First-principles data

We ran r²SCAN+rVV10 on hexagonal MoS2 (0001) with an Ir (111) overlayer and found that its minimum atom–atom distance between film and substrate is 2.35 Å and its interface dipole is 0.65 eV.
We ran r²SCAN+rVV10 on Pm-3m YPt3(100) on I4/mmm CaO2(001) and found that its minimum atom–atom distance between film and substrate is 2.00 Å and its interface dipole is 0.16 eV.
When TiS2 (0001) with a Pt (111) overlayer is calculated with r²SCAN+rVV10, the minimum atom–atom distance between film and substrate is 2.27 Å and the interface dipole is -0.16 eV.
We ran r²SCAN+rVV10 on B (10-11) with a LiZn (111) overlayer and found that its minimum atom–atom distance between film and substrate is 2.08 Å and its interface dipole is -1.52 eV.
When SiB3 (010) with a 1T'-MoTe2 (001) overlayer is calculated with r²SCAN+rVV10, the minimum atom–atom distance between film and substrate is 2.55 Å and the interface dipole is -0.68 eV.
When CaZn2As2 (0001) with an AlB2-type YSi2 (11-20) overlayer is calculated with r²SCAN+rVV10, the minimum atom–atom distance between film and substrate is 2.46 Å and the interface dipole is -0.53 eV.
We ran r²SCAN+rVV10 on GaP (100) with a fcc Co (100) overlayer and found that its minimum atom–atom distance between film and substrate is 2.23 Å and its interface dipole is -1.67 eV.
We ran r²SCAN+rVV10 on InGaP2 (100) [zincblende (110)] with a TiSi (001) overlayer and found that its minimum atom–atom distance between film and substrate is 2.25 Å and its interface dipole is -0.80 eV.
We ran r²SCAN+rVV10 on P4/mmm NbIr(110) on Fm-3m GeTe(110) and found that its minimum atom–atom distance between film and substrate is 2.51 Å and its interface dipole is 0.13 eV.
When CeO2 (111) with a NdGa2 (0001) overlayer is calculated with r²SCAN+rVV10, the minimum atom–atom distance between film and substrate is 2.24 Å and the interface dipole is -1.30 eV.
We ran r²SCAN+rVV10 on CrGeTe3 (0001) with a Si (111) overlayer and found that its minimum atom–atom distance between film and substrate is 2.65 Å.
We ran r²SCAN+rVV10 on P6/mmm LaGa2(0001) on Pnma GeSe(001) and found that its minimum atom–atom distance between film and substrate is 2.78 Å and its interface dipole is -0.90 eV.